First-principles data

We ran HSE06 on the (110) face of Ge1 Mo1 Si1 (P4/mmm, no. 123) (4.6 Å slab) and found that its work function is 4.5 eV.